Calculated properties

With rev-vdW-DF2, we obtain for an adsorbed oxygen atom on an iridium (211) surface already bearing 1.6 acetylacetonate groups per square nanometer (1.82 nm² cell, acac: acetylacetonate) (remark: the layer has a lower arrangement that the search missed; the search may have missed a lower arrangement of the layer) a shortest bond from adsorbate O to surface Ir of 1.92 Å.
With ωB97M-V/C-PCM//B3LYP-D4, we obtain for the reaction of H3PO4 with WO2(OH)–OWO2OH (model compound for WO3) that cleaves the W–O linkage in aqueous solution (extra explicit waters: 3, etchant: 1 M, path: new group binds to the metal first) (remark: this method missed its lab check; the metal has fewer neighbors than in many solids, so may react far more easily than its film; the metal may hold too few waters; ωB97M-V's barriers on metals are below measured ones; forms with a further bridge, which can be much lower, were left out) a log10 of the Eyring rate per bond in s⁻¹ (25 °C, 1 mol/L of etchant) of 0.2.
Calculations on the reaction [Y(H2O)8]³⁺ + C2H4O7P2⁴⁻ = [Y(C2H4O7P2)(H2O)4]⁻ + 4 H2O in water (ligand, in any protonation state: 1-hydroxyethane-1,1-diphosphonate) with PBE0-D3(BJ)/SMD//B3LYP-D4 with 12 explicit outer waters (remark: the same calculation in ωB97M-V/SMD missed its lab check; the method's mean absolute error on like measurements is 3.3 log units) yield a log10 of the binding constant at 25 °C of 19.9.
With RPBE//rev-vdW-DF2, we obtain for the reaction NiCl2* → NiCl* + Cl* on Ni(111) (remark: this method puts whole depositions too far uphill) a reaction energy (each species adsorbed separately) of 0.12 eV.
With r²SCAN, we obtain for Mo on W's site next to interstitial H in 2H-WS2 in P63/mmc (2H polytype, at the measured lattice, charge +1, atom: W with 1 H at 1.85 Å and 6 S at 2.39 to 2.44 Å, 1.9 Å from the defect) a Bader charge of W (ground state) of 1.44 e and a change in the Bader charge of W (from the perfect crystal) of 0.08 e.
With r²SCAN, we obtain for a Zn atom (neighbours O at 2.01, 2.10, 2.11, 2.14 and 2.19 Å; nearest metal Zn at 3.01 Å) in amorphous phase of In-Ga-Zn-O with 2:3:1 cation stoichiometry (quenched sample no. 3, free of defects) (remark: not checked against measurements; a learned potential made the glass) an initial-state Zn 1s binding-energy shift (relative to its element's mean in the defect-free film) of 0.05 eV.
With r²SCAN, we obtain for cleavage fracture on a (100) plane decorated with S_Mo substitutional defects in Mo in Im-3m, No. 229 (S coverage 2.52 atoms nm⁻² or 1 per 4 primitive 1×1 cells of the plane, no net cell charge, cut through a 1.58 Å interlayer gap, S embedded in the bulk before separation) (remark: r2SCAN probably overstates the clean faces' magnetism) a Bader charge of S of -1.01 e, a shortest S-Mo distance of 2.461 Å and an expansion normal to the sheet of 0.00 Å.
With LAK on r2SCAN geometries, we obtain for a Ga atom (neighbours O at 1.86, 1.95, 1.98 and 2.25 Å; H at 1.55 Å; nearest metal Ga at 3.02 Å; 1.55 Å from the defect) at an O vacancy holding one H (charge -1; as H on metal; the missing O was bonded to 3 Ga; nearest metals Ga at 1.9 Å, Ga at 2.0 Å, Ga at 2.5 Å, Ga at 2.9 Å and Zn at 3.0 Å) in amorphous gallium-zinc oxide (5:1 Ga:Zn) (remark: such values missed their lab check; a learned potential made the glass; metals trap two of the electrons; includes a lasting rearrangement of the glass) a quadrupole coupling C_Q of ⁷¹Ga of -37.2 MHz and a field-gradient asymmetry η of 0.51.